Simulation summary

DFT (r2SCAN) predicts that ZrTiCo₂Si₂ (space group Imma, orthorhombic) has an average distance between Ti and its 9 nearest neighbours of 2.710 Å.
DFT (r2SCAN) predicts that Ti2CuGe (space group P4/mmm) has a cell length a of 3.939 Å, a lattice parameter c of 3.786 Å, a D_calc of 6.555 g cm⁻³, a mean distance to the closest neighbouring atom of 2.732 Å, a distance from titanium to the closest atom in its first coordination shell of 2.732 Å and a longest Ti bond length in the first coordination shell of 2.785 Å.
DFT (PBEsol) predicts that In₅PAsSb₃ (space group Imm2, orthorhombic) (remark: without LO-TO splitting) has a top zone-centre optical mode of 276 1/cm.
DFT (r2SCAN) predicts that RbMg2BO3Br2 (space group R32) has an E_form of -2.5 eV atom⁻¹.